Task: estimate the r²SCAN molecular dynamics result for one impact of a neutral 6.8 eV Xe atom on bare (111) face of Pt (θ_i = 30° from the normal, impact parameters b_1 = 1.73 Å and b_2 = 1.21 Å (both top-layer Pt), T_s = 0 K, depth = 0 at the topmost host atom, negative above) (remark: one trajectory, not a mean).
Answer: projectile kinetic energy at 1.3 fs 6.86 eV, projectile kinetic energy at 24 fs 6.91 eV, projectile kinetic energy at 44.4 fs 6.89 eV, projectile kinetic energy at 65 fs 6.55 eV, projectile kinetic energy at 86.6 fs 5.25 eV and projectile kinetic energy at 113.4 fs 1.80 eV

Task: estimate the r²SCAN molecular dynamics result for one impact of a neutral 5 eV Cl atom on clean Si(100)-p(2×2) with buckled dimers (normally incident, aimed 1.79 Å from a top-layer Si atom and 0.84 Å from one 1.4 Å deep, substrate temperature 0 K, depths relative to the highest substrate atom, negative above it) (remark: one trajectory, not a mean).
Answer: projectile kinetic energy at 59.3 fs 2.36 eV, projectile kinetic energy at 80.6 fs 1.45 eV, projectile kinetic energy at 109.8 fs 0.40 eV, projectile kinetic energy at 151.8 fs 0.34 eV, projectile kinetic energy at 193.8 fs 0.43 eV and projectile kinetic energy at 235.8 fs 0.39 eV

Task: estimate the r²SCAN molecular dynamics result for one impact of a neutral 42 eV Ar atom on graphite (0001) (incidence: normal, impact parameters: 0.70 Å and 0.72 Å (two first-layer C atoms), slab temperature: 0 K, depth origin: topmost host atom, positive downward) (remark: one trajectory, not a mean).
Answer: projectile kinetic energy at 0.9 fs 42.02 eV, projectile kinetic energy at 5.5 fs 41.67 eV, projectile kinetic energy at 10.1 fs 38.88 eV, projectile kinetic energy at 15.1 fs 27.60 eV, projectile kinetic energy at 18.7 fs 16.09 eV and projectile kinetic energy at 23.3 fs 6.51 eV

Q: What does r²SCAN molecular dynamics give for one impact of a neutral 35 eV Ar atom on bare (110) face of W (incident perpendicular to a 0 K slab, targeted 0.1 Å from the uppermost W atom, undeflected path passing 0.10 Å from a top W atom and 1.48 Å from one 2.1 Å below the top, depths positive below and negative above the uppermost host atom) (remark: one trajectory, not a mean)?
A: The projectile kinetic energy at 1 fs is 35.02 eV, the projectile kinetic energy at 6 fs is 35.01 eV, the projectile kinetic energy at 11 fs is 34.90 eV, the projectile kinetic energy at 16 fs is 34.03 eV, the projectile kinetic energy at 21.3 fs is 23.76 eV and the projectile kinetic energy at 26.1 fs is 0.30 eV.